Simulation summary

HSE06+D3(BJ) gives a free-standing 2D crystal of WReSSe3 (Pmn2_1, No. 31) (2-layer) (remark: doubtful: the cells may differ in a second way, such as a distortion that only some of them made, so their differences needn't come from the stated change) a workfunction of 4.33 eV.
MS-B86bl gives the (10-10) surface of SrAu2AgZn2 (P-3m1) (3.9 Å film) a workfunction of 4.22 eV.
HSE predicts that the (001) surface plane of Ti2IrRh (Cmcm, No. 63) (thickness t = 6.4 Å) has a workfunction of 4.43 eV.
r²SCAN predicts that the (110) surface plane of Ta4Rh5In (P4/mmm, No. 123) (thickness t = 4.1 Å) has a workfunction of 4.29 eV.
r²SCAN predicts that the (10-10) surface plane of MgZrAl (P-62m, No. 189) (thickness t = 6.8 Å) has a workfunction of 3.87 eV.
MS-PBEl gives a (010) film of Sr3PdCu (about 8 Å thick (on the ordered crystal's own axes)) a workfunction of 2.53 eV.
rMS-RPBEl predicts that the (10-10) surface plane of YZrP2 (R-3m, No. 166) (thickness t = 6.6 Å) has a workfunction of 3.57 eV.
HSE12s gives the (001) surface plane of Pt5PdCu6 (P2/m, No. 10) (thickness t = 13.0 Å) a workfunction of 5.24 eV.
HSE predicts that the (100) surface plane of Pd7SnGe2 (I4/mmm, No. 139) (thickness t = 8.0 Å) has a workfunction of 4.52 eV.
MS-B86bl predicts that a (11-20)-cut slab of MgYAu4Zn2 (thickness ≈ 9 Å) has a workfunction of 4.10 eV.
MS-B86bl predicts that the (001) surface of Nb3Ru (Cmcm) (6.8 Å film) has a workfunction of 4.30 eV.
HSE predicts that the (11-20) surface plane of MnPtGe (P-6m2, No. 187) (thickness t = 10.6 Å) has a workfunction of 4.55 eV.
DFT-LDA gives the (001) surface plane of Ti6C2N (P4_2/mnm, No. 136) (thickness t = 9.2 Å) a workfunction of 3.26 eV.
HSE gives the (100) surface plane of Cr4Ru (I4/m, No. 87) (thickness t = 6.4 Å) a workfunction of 4.36 eV.
r²SCAN predicts that a (100)-cut slab of Au3InGaSb (approximately 8 Å thick, indexed in the ordered unit cell, with Al on the outermost In sites) has a workfunction of 4.35 eV.
r²SCAN predicts that the (100) surface plane of RbMnSe2 (I-4m2, No. 119) (thickness t = 5.9 Å) has a workfunction of 4.03 eV.
r²SCAN+SOC gives the (110) surface of Pt4PdCu4 (I4/mmm) (11.3 Å film) a workfunction of 5.04 eV.
DFT-LDA gives the (110) surface of LiNbOsSn (F-43m) (13.4 Å film) a workfunction of 4.16 eV.
DFT-LDA predicts that the (10-10) surface of UPtIn (P-62m) (6.3 Å film) has a workfunction of 3.39 eV.
r²SCAN+D3(BJ)-ATM predicts that the (100) surface plane of AgIn2AsSe2 (I-4m2, No. 119) (thickness t = 10.7 Å) has a workfunction of 4.67 eV.
GGA-PBEsol gives the (10-11) surface plane of FeCu2Al4 (R-3m, No. 166) (thickness t = 10.5 Å) a workfunction of 4.10 eV.
GGA-PBEsol predicts that the (11-20) surface plane of CrRu3 (P-6m2, No. 187) (thickness t = 5.3 Å) has a workfunction of 4.56 eV.
HSE predicts that the (10-10) surface of CaPt2 (P63/mmc) (4.6 Å film) (remark: doubtful) has a workfunction of 3.17 eV.
r²SCAN gives the (110) surface plane of V9Ir (C2/m, No. 12) (thickness t = 7.9 Å) a workfunction of 4.22 eV.